| Formula | Symmetry | System | experiment | Method | Result |
|---|---|---|---|---|---|
| Al₂GaAs₃ | Immm | Si on the Al site, 25% Si | - | DFT (PBEsol) | unit-cell parameter a 3.705 Å; unit-cell edge length b 5.254 Å; c-axis length 11.28 Å; mean dopant–neighbour distance over the 6 closest atoms 2.573 Å; relative change in volume per atom -0.761 % |
| GeSe₂ | P-3m1 | P on the Se site, 5.56% P | - | rev-vdW-DF2 | unit-cell parameter a 3.659 Å; c-axis length 5.709 Å; mean dopant–neighbour distance over the 3 closest atoms 2.456 Å; relative change in volume per atom -3.813 % |
| Ru3Ga | P63/mmc | - | - | DFT (PBE) | unit-cell parameter a 5.454 Å; c-axis length 4.357 Å |
| MoSiC₂ | P3m1 | - | - | DFT (PBEsol) | unit-cell parameter a 3.088 Å; c-axis length 16.66 Å |
| ordered LiBr₀.₇₅Cl₀.₂₅ | Pm-3m | S on the Br site, 1 in 12 | - | DFT (PBE) | unit-cell parameter a 5.432 Å; mean dopant–neighbour distance over the 6 closest atoms 2.668 Å; relative change in volume per atom 0.285 % |
| Ti₂Ni | Fm-3m | - | - | DFT (PBEsol) | unit-cell parameter a 5.765 Å; mass density 5.354 g/cm3; average nearest-neighbor distance 2.496 Å; shortest interatomic contact 2.496 Å |
| Ti5Si3 | P63/mcm | Ga substituting for Si, 1 in 12 | - | DFT (PBEsol) | unit-cell parameter a 7.411 Å; c-axis length 5.083 Å; mean dopant–neighbour distance over the 11 closest atoms 2.723 Å; relative change in volume per atom 0.517 % |
| α-SnO | P4/nmm | Sb substituting for Sn, under +0.5% of biaxial strain in the (001) plane, 6.25% Sb | - | PBE+D3(BJ) | unit-cell parameter a 3.857 Å; c-axis length 4.640 Å; mean dopant–neighbour distance over the 4 closest atoms 2.136 Å; relative change in volume per atom -1.716 % |
| CsCl-type RbI | - | Te on the I site, 1 in 16 | - | DFT (PBE) | unit-cell parameter a 4.485 Å; mean dopant–neighbour distance over the 8 closest atoms 3.883 Å; relative change in volume per atom -0.016 % |
| NiCo₂Si₆ | P-3m1 | Ga on the Si site (next to 4 Co), 1 in 24 | - | DFT (PBE) | unit-cell parameter a 3.801 Å; c-axis length 9.376 Å; mean dopant–neighbour distance over the 4 closest atoms 2.408 Å; relative change in volume per atom 0.833 % |
| PtS2 | P-3m1 | - | a = 3.544, c = 5.029 Å (CdI2 type), density = 7.85 g/cm³ (hexagonal, 298 K) | PBE+D3(BJ) | unit-cell parameter a 3.584 Å; c-axis length 4.644 Å; mass density 8.332 g/cm3; average nearest-neighbor distance 2.396 Å; average interlayer distance d 4.644 Å |
| ordered AlSe₀.₅S₀.₅ | R3m | P on the S site (site 1 of 2), 1 in 8 | - | PBE+D3(BJ) | unit-cell parameter a 3.663 Å; c-axis length 47.06 Å; mean dopant–neighbour distance over the 3 closest atoms 2.321 Å; relative change in volume per atom -0.459 % |
| ordered Ta₀.₂Nb₀.₈N | P-6m2 | C on the N site (site 1 of 3), 1 in 20 | - | DFT (PBEsol) | unit-cell parameter a 2.936 Å; c-axis length 14.28 Å; mean dopant–neighbour distance over the 6 closest atoms 2.213 Å; relative change in volume per atom 0.196 % |
| MgAl2 | Fd-3m | - | - | DFT (PBEsol) | unit-cell parameter a 7.629 Å |
| ordered GaP₀.₄As₀.₆ | Cm | Se on the As site (site 2 of 3), 1 in 9 | - | DFT (PBE) | unit-cell parameter a 6.989 Å; unit-cell edge length b 4.025 Å; c-axis length 16.44 Å; mean dopant–neighbour distance over the 4 closest atoms 2.580 Å; relative change in volume per atom 1.649 % |
| Sn₅C₃ | P-43m | - | - | DFT (PBEsol) | unit-cell parameter a 5.432 Å |